Calculated properties

With r2SCAN, we obtain for the Cd_Si defect in zinc blende SiC (remark: this charge state isn't settled) a nearest-neighbour Cd–C distance, charge state +1 of 2.18 Å and a Δr(Cd) from the lattice site, q = +1 of 0.01 Å.
Calculations on an O atom (bonded to 4 Zn; 3.63 Å from the defect) at an O vacancy holding two H (charge 0; as two H on metals; the missing O was bonded to 4 Zn; nearest metals Zn at 1.9 Å, Zn at 2.0 Å, Zn at 2.1 Å, Zn at 2.1 Å and Zn at 3.7 Å) in amorphous In-Ga-Zn oxide (In:Ga:Zn = 1:1:4) with r2SCAN (remark: not checked against measurements; a learned potential made the glass; includes a lasting rearrangement of the glass; with the core hole its sign may differ) yield an initial-state contribution to the O 1s binding energy shift from the average over O atoms in the defect-free film of -0.12 eV and an initial-state chemical shift of the O 1s XPS binding energy from the same atom's defect-free value of -0.16 eV.
Calculations on MoO2Cl2 adsorbed on a full inhibitor layer of butanethiol (bound by BuSH + OH* → C4H9S* + H2O; 2.7 per nm²), less one molecule per cell, on amorphous TiO2 film surface with an areal OH density of 4.1/nm² (simulation cell cross-section 1.46 nm²) with r2SCAN+rVV10 (remark: one patch of a glass that a learned potential made) yield a shortest distance from the molecule's O to the surface's Ti of 2.15 Å, a shortest distance from the molecule's Cl to the surface's Ti of 2.49 Å, a shortest molybdenum–sulfur distance, from the molecule to an inhibitor of 2.50 Å, a Mo height of the precursor above the pristine layer's top heavy atom of -0.5 Å and a net QTAIM (Bader) charge of the adsorbed species of -0.26 e.
Calculations on scandium- and antimony-doped TiO2 anatase (4 Sc and 4 Sb in place of titanium in 8 formula units) (lowest-energy configuration found, relaxed to zero stress, space group I-4m2) with r2SCAN+rVV10 (remark: not checked against measurements) yield a shortest unit-cell edge of 3.916 Å, an intermediate unit-cell length of 3.916 Å, a max(a, b, c) of 10.355 Å, a volume per formula unit of 39.71 Å3 and a maximum displacement d_max from ideal sites of 0.20 Å.
With r2SCAN, we obtain for interstitial N in monoclinic HfO2 (P21/c) (net spin 1 μB at charge -2 and 0 μB at charge -3) (remark: one charge is never the lowest (negative U); the same atoms are lower as another defect; the host also self-traps holes; such energies were too low in their lab check) a photon energy of vertical emission on hole capture at charge -3, if radiative of 0.77 eV and a vertical absorption energy for exciting a valence band electron to the defect at charge -2 of 4.07 eV.
Calculations on interstitial Si in Hf2Si (I4/mcm) (in an open site, not as a dumbbell, lowest such form found) with r2SCAN yield a ΔV_rel, 96-site supercell of 21.4 Å3.
Calculations on the splitting of a free CH2FCl molecule into neutral CH2F and Cl fragments with B2GP-PLYP-D3(BJ)//ωB97X-D3(BJ) (remark: not checked against measurements) yield a ΔE_diss(0 K) of 3.48 eV.
Calculations on Mn at the Σ11 (113)[1-10] symmetric tilt grain boundary in fcc Cu (substituting for Cu 2.2 Å from the boundary plane, one solute atom per 0.85 nm²) with r2SCAN (remark: this method missed its lab check) yield a segregation energy relative to a substitutional site in bulk Cu (negative = favorable segregation) of -0.02 eV.
Calculations on the Ag_Ga defect in β-Ga2O3 (lowest-energy structure taken separately for each charge) with HSE06 (remark: not checked against measurements) yield an Ω_rel for q = +1 with EF at the valence-band maximum of 4.6 Å3 and an Ω_rel for q = +1 with EF at the conduction-band minimum of 12.0 Å3.
Calculations on B interstitial migration in TiAl3 (I4/mmm) (direction of maximum diffusivity, lying in (001), in 1 bar B2H6 + 1 bar H2, extrapolated from the dilute limit ignoring compound formation) with r2SCAN + harmonic transition-state theory (remark: not checked against measurements) yield a common logarithm of the permeability coefficient in atoms per metre per second at 100 °C of -3.3.
With PBEsol on rescaled r2SCAN geometries, we obtain for cleavage through a sheet of interstitial H in the (111) plane of Rh (Fm-3m) (4.0 H per nm² or 1 per 4 primitive cells of the plane, neutral cell, cut between atomic planes 2.19 Å apart) (remark: not checked against measurements; may be of another magnetic state) a relaxed W_sep (total for the two surfaces) of 4.39 J/m^2.
Calculations on a free-standing 1.84 nm diameter [100] nanowire of RuAl (Pm-3m) (60 atoms per repeat, as Al30Ru30) with PBEsol on rescaled r2SCAN geometries (remark: not checked against measurements) yield a formation energy per atom relative to the parent bulk crystal at 0 K of 0.497 eV/atom and an effective surface energy γ_eff at 0 K (excess energy per nominal area) of 2.78 J/m^2.